Calculated properties

NaAgO [I4/mmm], started as I4/mmm by GGA-PBE => theoretical bandgap energy 1.27 eV